Computed values

Task: estimate the Boltzmann equation in PET-MAD, on a structure that the potential relaxed and DFT didn't result for In₇GeIrO₇ (space group R3m) (temperature: 300).
Answer: mean lattice thermal conductivity at 300 K by the Boltzmann equation in a learned potential 5.98 W/(m K), lattice thermal conductivity in its best direction at 300 K by the Boltzmann equation in a learned potential 6.27 W/(m K), lattice thermal conductivity in its worst direction at 300 K by the Boltzmann equation in a learned potential 5.83 W/(m K), ratio of the best direction's lattice thermal conductivity to the worst's at 300 K by the Boltzmann equation in a learned potential 1.08, mean lattice thermal conductivity with one isotope of each element at 300 K by the Boltzmann equation in a learned potential 5.98 W/(m K) and mean width of the phonons, as a share of their frequency, at 300 K by the Boltzmann equation in a learned potential 2.5 %

Task: estimate the Boltzmann equation in PET-MAD, on a structure that the potential relaxed and DFT didn't result for LaYS3 (space group Pnma) (temperature: 300).
Answer: mean lattice thermal conductivity at 300 K by the Boltzmann equation in a learned potential 2.81 W/(m K), lattice thermal conductivity in its best direction at 300 K by the Boltzmann equation in a learned potential 3.80 W/(m K), lattice thermal conductivity in its worst direction at 300 K by the Boltzmann equation in a learned potential 2.10 W/(m K), ratio of the best direction's lattice thermal conductivity to the worst's at 300 K by the Boltzmann equation in a learned potential 1.81, mean lattice thermal conductivity with one isotope of each element at 300 K by the Boltzmann equation in a learned potential 2.82 W/(m K) and mean width of the phonons, as a share of their frequency, at 300 K by the Boltzmann equation in a learned potential 1.8 %

Task: estimate the Boltzmann equation in PET-MAD, on a structure that the potential relaxed and DFT didn't result for Rb₂Al₂B₂O₇ (space group P312) (temperature: 300).
Answer: mean lattice thermal conductivity at 300 K by the Boltzmann equation in a learned potential 0.97 W/(m K), lattice thermal conductivity in its best direction at 300 K by the Boltzmann equation in a learned potential 1.02 W/(m K), lattice thermal conductivity in its worst direction at 300 K by the Boltzmann equation in a learned potential 0.87 W/(m K), ratio of the best direction's lattice thermal conductivity to the worst's at 300 K by the Boltzmann equation in a learned potential 1.17, mean lattice thermal conductivity with one isotope of each element at 300 K by the Boltzmann equation in a learned potential 0.98 W/(m K) and mean width of the phonons, as a share of their frequency, at 300 K by the Boltzmann equation in a learned potential 5.7 %

Task: estimate the Boltzmann equation in PET-MAD, on a structure that the potential relaxed and DFT didn't result for RbAuO₂ (space group Pmmm) (temperature: 300).
Answer: mean lattice thermal conductivity at 300 K by the Boltzmann equation in a learned potential 10.30 W/(m K), lattice thermal conductivity in its best direction at 300 K by the Boltzmann equation in a learned potential 26.49 W/(m K), lattice thermal conductivity in its worst direction at 300 K by the Boltzmann equation in a learned potential 1.86 W/(m K), ratio of the best direction's lattice thermal conductivity to the worst's at 300 K by the Boltzmann equation in a learned potential 14.26, mean lattice thermal conductivity with one isotope of each element at 300 K by the Boltzmann equation in a learned potential 10.34 W/(m K) and mean width of the phonons, as a share of their frequency, at 300 K by the Boltzmann equation in a learned potential 2.0 %

Task: estimate the Boltzmann equation in PET-MAD (on a structure that the potential relaxed and DFT didn't) result for TiGeO4 (space group Pmn21) (temperature: 300).
Answer: mean lattice thermal conductivity at 300 K by the Boltzmann equation in a learned potential 8.60 W/(m K), lattice thermal conductivity in its best direction at 300 K by the Boltzmann equation in a learned potential 12.60 W/(m K), lattice thermal conductivity in its worst direction at 300 K by the Boltzmann equation in a learned potential 5.90 W/(m K), ratio of the best direction's lattice thermal conductivity to the worst's at 300 K by the Boltzmann equation in a learned potential 2.15, mean lattice thermal conductivity with one isotope of each element at 300 K by the Boltzmann equation in a learned potential 8.70 W/(m K) and mean width of the phonons, as a share of their frequency, at 300 K by the Boltzmann equation in a learned potential 3.2 %

Q: What does Boltzmann equation in PET-OMat, on a structure that the potential relaxed and DFT didn't give for LiCePO (space group R-3m) (temperature: 300)?
A: The mean lattice thermal conductivity at 300 K by the Boltzmann equation in a learned potential is 4.68 W/(m K), the lattice thermal conductivity in its best direction at 300 K by the Boltzmann equation in a learned potential is 5.40 W/(m K), the lattice thermal conductivity in its worst direction at 300 K by the Boltzmann equation in a learned potential is 3.24 W/(m K), the ratio of the best direction's lattice thermal conductivity to the worst's at 300 K by the Boltzmann equation in a learned potential is 1.67, the mean lattice thermal conductivity with one isotope of each element at 300 K by the Boltzmann equation in a learned potential is 4.71 W/(m K) and the mean width of the phonons, as a share of their frequency, at 300 K by the Boltzmann equation in a learned potential is 2.4 %.

Q: What does Boltzmann equation in PET-MAD, on a structure that the potential relaxed and DFT didn't give for NaZnP (space group P4/nmm) (temperature: 300, grain: 50)?
A: The mean lattice thermal conductivity at 300 K by the Boltzmann equation in a learned potential is 3.31 W/(m K), the lattice thermal conductivity in its best direction at 300 K by the Boltzmann equation in a learned potential is 3.86 W/(m K), the lattice thermal conductivity in its worst direction at 300 K by the Boltzmann equation in a learned potential is 2.19 W/(m K), the ratio of the best direction's lattice thermal conductivity to the worst's at 300 K by the Boltzmann equation in a learned potential is 1.76, the mean lattice thermal conductivity with one isotope of each element at 300 K by the Boltzmann equation in a learned potential is 3.34 W/(m K) and the mean width of the phonons, as a share of their frequency, at 300 K by the Boltzmann equation in a learned potential is 3.0 %.

Q: What does Boltzmann equation in PET-MAD, on a structure that the potential relaxed and DFT didn't give for TaOI₂ (space group C2/m) (temperature: 300)?
A: The mean lattice thermal conductivity at 300 K by the Boltzmann equation in a learned potential is 10.39 W/(m K), the mean lattice thermal conductivity with one isotope of each element at 300 K by the Boltzmann equation in a learned potential is 10.39 W/(m K), the mean width of the phonons, as a share of their frequency, at 300 K by the Boltzmann equation in a learned potential is 1.4 %, the share of the lattice thermal conductivity that is tunnelling between modes at 300 K by the Boltzmann equation in a learned potential is 1 %, the share of the heat-carrying phonons' scattering that is by four-phonon collisions at 300 K by the Boltzmann equation in a learned potential is 10 % and the free path beyond which half of the heat is carried at 300 K by the Boltzmann equation in a learned potential is 32.2 nm.

Task: estimate the Boltzmann equation in PET-MAD, on a structure that the potential relaxed and DFT didn't result for Ba₃Ge₄Te (space group I4/mcm) (temperature: 300).
Answer: mean lattice thermal conductivity at 300 K by the Boltzmann equation in a learned potential 0.84 W/(m K), lattice thermal conductivity in its best direction at 300 K by the Boltzmann equation in a learned potential 1.15 W/(m K), lattice thermal conductivity in its worst direction at 300 K by the Boltzmann equation in a learned potential 0.69 W/(m K), ratio of the best direction's lattice thermal conductivity to the worst's at 300 K by the Boltzmann equation in a learned potential 1.68, mean lattice thermal conductivity with one isotope of each element at 300 K by the Boltzmann equation in a learned potential 0.85 W/(m K) and mean width of the phonons, as a share of their frequency, at 300 K by the Boltzmann equation in a learned potential 3.5 %

Q: What does Boltzmann equation in PET-MAD, on a structure that the potential relaxed and DFT didn't give for CuGaGeS₄ (space group I-4) (temperature: 300)?
A: The mean lattice thermal conductivity at 300 K by the Boltzmann equation in a learned potential is 8.79 W/(m K), the lattice thermal conductivity in its best direction at 300 K by the Boltzmann equation in a learned potential is 9.78 W/(m K), the lattice thermal conductivity in its worst direction at 300 K by the Boltzmann equation in a learned potential is 6.82 W/(m K), the ratio of the best direction's lattice thermal conductivity to the worst's at 300 K by the Boltzmann equation in a learned potential is 1.43, the mean lattice thermal conductivity with one isotope of each element at 300 K by the Boltzmann equation in a learned potential is 8.93 W/(m K) and the mean width of the phonons, as a share of their frequency, at 300 K by the Boltzmann equation in a learned potential is 1.6 %.

Task: estimate the Boltzmann equation in PET-MAD, on a structure that the potential relaxed and DFT didn't result for Li₂Th₃Sb₂O₄ (space group I4/mmm) (temperature: 300).
Answer: mean lattice thermal conductivity at 300 K by the Boltzmann equation in a learned potential 6.72 W/(m K), lattice thermal conductivity in its best direction at 300 K by the Boltzmann equation in a learned potential 8.26 W/(m K), lattice thermal conductivity in its worst direction at 300 K by the Boltzmann equation in a learned potential 3.64 W/(m K), ratio of the best direction's lattice thermal conductivity to the worst's at 300 K by the Boltzmann equation in a learned potential 2.27, mean lattice thermal conductivity with one isotope of each element at 300 K by the Boltzmann equation in a learned potential 6.90 W/(m K) and mean width of the phonons, as a share of their frequency, at 300 K by the Boltzmann equation in a learned potential 1.6 %

Task: estimate the Boltzmann equation in PET-MAD, on a structure that the potential relaxed and DFT didn't result for Ca₆HgSI₆Cl₆ (space group R-3) (temperature: 300).
Answer: mean lattice thermal conductivity at 300 K by the Boltzmann equation in a learned potential 0.54 W/(m K), lattice thermal conductivity in its best direction at 300 K by the Boltzmann equation in a learned potential 0.59 W/(m K), lattice thermal conductivity in its worst direction at 300 K by the Boltzmann equation in a learned potential 0.52 W/(m K), ratio of the best direction's lattice thermal conductivity to the worst's at 300 K by the Boltzmann equation in a learned potential 1.14, mean lattice thermal conductivity with one isotope of each element at 300 K by the Boltzmann equation in a learned potential 0.54 W/(m K) and mean width of the phonons, as a share of their frequency, at 300 K by the Boltzmann equation in a learned potential 5.5 %

Task: estimate the Boltzmann equation in PET-MAD (on a structure that the potential relaxed and DFT didn't) result for GaAlSb₂ (space group R3m) (temperature: 300, grain: 50).
Answer: mean lattice thermal conductivity at 300 K by the Boltzmann equation in a learned potential 39.50 W/(m K), lattice thermal conductivity in its best direction at 300 K by the Boltzmann equation in a learned potential 40.10 W/(m K), lattice thermal conductivity in its worst direction at 300 K by the Boltzmann equation in a learned potential 38.4 W/(m K), ratio of the best direction's lattice thermal conductivity to the worst's at 300 K by the Boltzmann equation in a learned potential 1.04, mean lattice thermal conductivity with one isotope of each element at 300 K by the Boltzmann equation in a learned potential 40.20 W/(m K) and mean width of the phonons, as a share of their frequency, at 300 K by the Boltzmann equation in a learned potential 0.5 %

Q: What does Boltzmann equation in PET-MAD, on a structure that the potential relaxed and DFT didn't give for 1T-ZrSe2 (space group P-3m1) (temperature: 300)?
A: The mean lattice thermal conductivity at 300 K by the Boltzmann equation in a learned potential is 7.46 W/(m K), the mean lattice thermal conductivity with one isotope of each element at 300 K by the Boltzmann equation in a learned potential is 7.56 W/(m K), the mean width of the phonons, as a share of their frequency, at 300 K by the Boltzmann equation in a learned potential is 2.2 %, the share of the lattice thermal conductivity that is tunnelling between modes at 300 K by the Boltzmann equation in a learned potential is 1 %, the share of the heat-carrying phonons' scattering that is by four-phonon collisions at 300 K by the Boltzmann equation in a learned potential is 8 % and the free path beyond which half of the heat is carried at 300 K by the Boltzmann equation in a learned potential is 60.5 nm.

Task: estimate the Boltzmann equation in PET-MAD, on a structure that the potential relaxed and DFT didn't result for Ba₂SrI₄Cl₂ (space group Pm) (temperature: 300).
Answer: mean lattice thermal conductivity at 300 K by the Boltzmann equation in a learned potential 0.47 W/(m K), lattice thermal conductivity in its best direction at 300 K by the Boltzmann equation in a learned potential 0.52 W/(m K), lattice thermal conductivity in its worst direction at 300 K by the Boltzmann equation in a learned potential 0.42 W/(m K), ratio of the best direction's lattice thermal conductivity to the worst's at 300 K by the Boltzmann equation in a learned potential 1.22, mean lattice thermal conductivity with one isotope of each element at 300 K by the Boltzmann equation in a learned potential 0.47 W/(m K) and mean width of the phonons, as a share of their frequency, at 300 K by the Boltzmann equation in a learned potential 6.5 %

Q: What does Boltzmann equation in PET-MAD, on a structure that the potential relaxed and DFT didn't give for BaGaBO₄ (space group P-6) (temperature: 300)?
A: The mean lattice thermal conductivity at 300 K by the Boltzmann equation in a learned potential is 4.08 W/(m K), the lattice thermal conductivity in its best direction at 300 K by the Boltzmann equation in a learned potential is 5.98 W/(m K), the lattice thermal conductivity in its worst direction at 300 K by the Boltzmann equation in a learned potential is 3.12 W/(m K), the ratio of the best direction's lattice thermal conductivity to the worst's at 300 K by the Boltzmann equation in a learned potential is 1.92, the mean lattice thermal conductivity with one isotope of each element at 300 K by the Boltzmann equation in a learned potential is 4.10 W/(m K) and the mean width of the phonons, as a share of their frequency, at 300 K by the Boltzmann equation in a learned potential is 3.6 %.

Q: What does Boltzmann equation in PET-OMAD, on a structure that the potential relaxed and DFT didn't give for Zr₂Ru₃Sb₂ (space group P-4m2) (temperature: 300)?
A: The mean lattice thermal conductivity at 300 K by the Boltzmann equation in a learned potential is 6.79 W/(m K), the lattice thermal conductivity in its best direction at 300 K by the Boltzmann equation in a learned potential is 7.22 W/(m K), the lattice thermal conductivity in its worst direction at 300 K by the Boltzmann equation in a learned potential is 5.91 W/(m K), the ratio of the best direction's lattice thermal conductivity to the worst's at 300 K by the Boltzmann equation in a learned potential is 1.22, the mean lattice thermal conductivity with one isotope of each element at 300 K by the Boltzmann equation in a learned potential is 7.18 W/(m K) and the mean width of the phonons, as a share of their frequency, at 300 K by the Boltzmann equation in a learned potential is 0.6 %.

Task: estimate the Boltzmann equation in PET-MAD, on a structure that the potential relaxed and DFT didn't result for rubidium indium molybdate (space group R-3) (temperature: 300).
Answer: mean lattice thermal conductivity at 300 K by the Boltzmann equation in a learned potential 1.12 W/(m K), lattice thermal conductivity in its best direction at 300 K by the Boltzmann equation in a learned potential 1.38 W/(m K), lattice thermal conductivity in its worst direction at 300 K by the Boltzmann equation in a learned potential 0.61 W/(m K), ratio of the best direction's lattice thermal conductivity to the worst's at 300 K by the Boltzmann equation in a learned potential 2.25, mean lattice thermal conductivity with one isotope of each element at 300 K by the Boltzmann equation in a learned potential 1.13 W/(m K) and mean width of the phonons, as a share of their frequency, at 300 K by the Boltzmann equation in a learned potential 5.3 %

Task: estimate the Boltzmann equation in PET-MAD, on a structure that the potential relaxed and DFT didn't result for NaLi₄CuN₂ (space group Imm2) (temperature: 300).
Answer: mean lattice thermal conductivity at 300 K by the Boltzmann equation in a learned potential 2.81 W/(m K), lattice thermal conductivity in its best direction at 300 K by the Boltzmann equation in a learned potential 3.29 W/(m K), lattice thermal conductivity in its worst direction at 300 K by the Boltzmann equation in a learned potential 2.47 W/(m K), ratio of the best direction's lattice thermal conductivity to the worst's at 300 K by the Boltzmann equation in a learned potential 1.33, mean lattice thermal conductivity with one isotope of each element at 300 K by the Boltzmann equation in a learned potential 2.83 W/(m K) and mean width of the phonons, as a share of their frequency, at 300 K by the Boltzmann equation in a learned potential 7.4 %

Task: estimate the Boltzmann equation in PET-OMat, on a structure that the potential relaxed and DFT didn't result for Nd4Hf3O12 (space group P-1) (temperature: 300).
Answer: mean lattice thermal conductivity at 300 K by the Boltzmann equation in a learned potential 4.76 W/(m K), lattice thermal conductivity in its best direction at 300 K by the Boltzmann equation in a learned potential 5.47 W/(m K), lattice thermal conductivity in its worst direction at 300 K by the Boltzmann equation in a learned potential 3.99 W/(m K), ratio of the best direction's lattice thermal conductivity to the worst's at 300 K by the Boltzmann equation in a learned potential 1.37, mean lattice thermal conductivity with one isotope of each element at 300 K by the Boltzmann equation in a learned potential 4.78 W/(m K) and mean width of the phonons, as a share of their frequency, at 300 K by the Boltzmann equation in a learned potential 2.4 %

Q: What does Boltzmann equation in PET-MAD, on a structure that the potential relaxed and DFT didn't give for LiMgVO₄ (space group Imma) (temperature: 300)?
A: The mean lattice thermal conductivity at 300 K by the Boltzmann equation in a learned potential is 4.24 W/(m K), the lattice thermal conductivity in its best direction at 300 K by the Boltzmann equation in a learned potential is 5.14 W/(m K), the lattice thermal conductivity in its worst direction at 300 K by the Boltzmann equation in a learned potential is 3.10 W/(m K), the ratio of the best direction's lattice thermal conductivity to the worst's at 300 K by the Boltzmann equation in a learned potential is 1.66, the mean lattice thermal conductivity with one isotope of each element at 300 K by the Boltzmann equation in a learned potential is 4.26 W/(m K) and the mean width of the phonons, as a share of their frequency, at 300 K by the Boltzmann equation in a learned potential is 5.5 %.

Q: What does Boltzmann equation in PET-MAD, on a structure that the potential relaxed and DFT didn't give for LiBaHfO₂N (space group Cmcm) (temperature: 300)?
A: The mean lattice thermal conductivity at 300 K by the Boltzmann equation in a learned potential is 7.62 W/(m K), the mean lattice thermal conductivity with one isotope of each element at 300 K by the Boltzmann equation in a learned potential is 7.72 W/(m K), the mean width of the phonons, as a share of their frequency, at 300 K by the Boltzmann equation in a learned potential is 2.8 %, the share of the lattice thermal conductivity that is tunnelling between modes at 300 K by the Boltzmann equation in a learned potential is 5 %, the share of the heat-carrying phonons' scattering that is by four-phonon collisions at 300 K by the Boltzmann equation in a learned potential is 6 % and the free path beyond which half of the heat is carried at 300 K by the Boltzmann equation in a learned potential is 32.3 nm.

Q: What does Boltzmann equation in PET-MAD, on a structure that the potential relaxed and DFT didn't give for BaIn2Te4 (space group Cccm) (temperature: 300)?
A: The mean lattice thermal conductivity at 300 K by the Boltzmann equation in a learned potential is 1.22 W/(m K), the lattice thermal conductivity in its best direction at 300 K by the Boltzmann equation in a learned potential is 1.64 W/(m K), the lattice thermal conductivity in its worst direction at 300 K by the Boltzmann equation in a learned potential is 1.00 W/(m K), the ratio of the best direction's lattice thermal conductivity to the worst's at 300 K by the Boltzmann equation in a learned potential is 1.64, the mean lattice thermal conductivity with one isotope of each element at 300 K by the Boltzmann equation in a learned potential is 1.23 W/(m K) and the mean width of the phonons, as a share of their frequency, at 300 K by the Boltzmann equation in a learned potential is 1.9 %.

Q: What does Boltzmann equation in PET-MAD, on a structure that the potential relaxed and DFT didn't give for cadmium metaphosphate (space group C2/c) (temperature: 300)?
A: The mean lattice thermal conductivity at 300 K by the Boltzmann equation in a learned potential is 1.66 W/(m K), the lattice thermal conductivity in its best direction at 300 K by the Boltzmann equation in a learned potential is 3.43 W/(m K), the lattice thermal conductivity in its worst direction at 300 K by the Boltzmann equation in a learned potential is 0.64 W/(m K), the ratio of the best direction's lattice thermal conductivity to the worst's at 300 K by the Boltzmann equation in a learned potential is 5.35, the mean lattice thermal conductivity with one isotope of each element at 300 K by the Boltzmann equation in a learned potential is 1.67 W/(m K) and the mean width of the phonons, as a share of their frequency, at 300 K by the Boltzmann equation in a learned potential is 7.6 %.

Task: estimate the Boltzmann equation in PET-MAD, on a structure that the potential relaxed and DFT didn't result for Y₂Zn₃P₄ (space group P6₃/mmc) (temperature: 300).
Answer: mean lattice thermal conductivity at 300 K by the Boltzmann equation in a learned potential 6.57 W/(m K), lattice thermal conductivity in its best direction at 300 K by the Boltzmann equation in a learned potential 8.43 W/(m K), lattice thermal conductivity in its worst direction at 300 K by the Boltzmann equation in a learned potential 2.84 W/(m K), ratio of the best direction's lattice thermal conductivity to the worst's at 300 K by the Boltzmann equation in a learned potential 2.97, mean lattice thermal conductivity with one isotope of each element at 300 K by the Boltzmann equation in a learned potential 6.82 W/(m K) and mean width of the phonons, as a share of their frequency, at 300 K by the Boltzmann equation in a learned potential 1.5 %

Task: estimate the Boltzmann equation in PET-MAD, on a structure that the potential relaxed and DFT didn't result for PdGeS (space group P213) (temperature: 300).
Answer: mean lattice thermal conductivity at 300 K by the Boltzmann equation in a learned potential 17.45 W/(m K), lattice thermal conductivity in its best direction at 300 K by the Boltzmann equation in a learned potential 17.45 W/(m K), lattice thermal conductivity in its worst direction at 300 K by the Boltzmann equation in a learned potential 17.45 W/(m K), ratio of the best direction's lattice thermal conductivity to the worst's at 300 K by the Boltzmann equation in a learned potential 1.00, mean lattice thermal conductivity with one isotope of each element at 300 K by the Boltzmann equation in a learned potential 18.34 W/(m K) and mean width of the phonons, as a share of their frequency, at 300 K by the Boltzmann equation in a learned potential 0.5 %

Task: estimate the Boltzmann equation in PET-MAD, on a structure that the potential relaxed and DFT didn't result for Ba₅Zr₂O₉ (space group P2/c) (temperature: 300).
Answer: mean lattice thermal conductivity at 300 K by the Boltzmann equation in a learned potential 1.34 W/(m K), lattice thermal conductivity in its best direction at 300 K by the Boltzmann equation in a learned potential 1.71 W/(m K), lattice thermal conductivity in its worst direction at 300 K by the Boltzmann equation in a learned potential 1.07 W/(m K), ratio of the best direction's lattice thermal conductivity to the worst's at 300 K by the Boltzmann equation in a learned potential 1.59, mean lattice thermal conductivity with one isotope of each element at 300 K by the Boltzmann equation in a learned potential 1.34 W/(m K) and mean width of the phonons, as a share of their frequency, at 300 K by the Boltzmann equation in a learned potential 6.4 %

Task: estimate the Boltzmann equation in PET-MAD, on a structure that the potential relaxed and DFT didn't result for CsLiZnO₂ (space group Cccm) (temperature: 300).
Answer: mean lattice thermal conductivity at 300 K by the Boltzmann equation in a learned potential 4.04 W/(m K), lattice thermal conductivity in its best direction at 300 K by the Boltzmann equation in a learned potential 6.30 W/(m K), lattice thermal conductivity in its worst direction at 300 K by the Boltzmann equation in a learned potential 0.89 W/(m K), ratio of the best direction's lattice thermal conductivity to the worst's at 300 K by the Boltzmann equation in a learned potential 7.07, mean lattice thermal conductivity with one isotope of each element at 300 K by the Boltzmann equation in a learned potential 4.08 W/(m K) and mean width of the phonons, as a share of their frequency, at 300 K by the Boltzmann equation in a learned potential 4.6 %

Q: What does Boltzmann equation in PET-MAD, on a structure that the potential relaxed and DFT didn't give for NaBi2InO6 (space group P3) (temperature: 300)?
A: The mean lattice thermal conductivity at 300 K by the Boltzmann equation in a learned potential is 2.85 W/(m K), the mean lattice thermal conductivity with one isotope of each element at 300 K by the Boltzmann equation in a learned potential is 2.85 W/(m K), the mean width of the phonons, as a share of their frequency, at 300 K by the Boltzmann equation in a learned potential is 3.3 %, the share of the lattice thermal conductivity that is tunnelling between modes at 300 K by the Boltzmann equation in a learned potential is 18 %, the share of the heat-carrying phonons' scattering that is by four-phonon collisions at 300 K by the Boltzmann equation in a learned potential is 5 % and the free path beyond which half of the heat is carried at 300 K by the Boltzmann equation in a learned potential is 37.7 nm.

Task: estimate the Boltzmann equation in PET-OMat, on a structure that the potential relaxed and DFT didn't result for Ba₃Co(CN)₃ (space group P6₃/m) (temperature: 300).
Answer: mean lattice thermal conductivity at 300 K by the Boltzmann equation in a learned potential 2.23 W/(m K), lattice thermal conductivity in its best direction at 300 K by the Boltzmann equation in a learned potential 3.39 W/(m K), lattice thermal conductivity in its worst direction at 300 K by the Boltzmann equation in a learned potential 1.65 W/(m K), ratio of the best direction's lattice thermal conductivity to the worst's at 300 K by the Boltzmann equation in a learned potential 2.05, mean lattice thermal conductivity with one isotope of each element at 300 K by the Boltzmann equation in a learned potential 2.24 W/(m K) and mean width of the phonons, as a share of their frequency, at 300 K by the Boltzmann equation in a learned potential 4.3 %

Task: estimate the Boltzmann equation in PET-OMAD (on a structure that the potential relaxed and DFT didn't) result for monoclinic ZrO2 (space group P21/c) (temperature: 300).
Answer: mean lattice thermal conductivity at 300 K by the Boltzmann equation in a learned potential 9.00 W/(m K), lattice thermal conductivity in its best direction at 300 K by the Boltzmann equation in a learned potential 10.10 W/(m K), lattice thermal conductivity in its worst direction at 300 K by the Boltzmann equation in a learned potential 7.40 W/(m K), ratio of the best direction's lattice thermal conductivity to the worst's at 300 K by the Boltzmann equation in a learned potential 1.36, mean lattice thermal conductivity with one isotope of each element at 300 K by the Boltzmann equation in a learned potential 9.10 W/(m K) and mean width of the phonons, as a share of their frequency, at 300 K by the Boltzmann equation in a learned potential 1.8 %
In the lab, ZrO2 (P21/c) shows a thermal conductivity of 7.1 W/(m K) (monoclinic, ceramic, 298 K, undoped).

Q: What does Boltzmann equation in PET-OMAD (on a structure that the potential relaxed and DFT didn't) give for BaHf2O5 (space group Cmmm) (temperature: 300)?
A: The mean lattice thermal conductivity at 300 K by the Boltzmann equation in a learned potential is 7.57 W/(m K).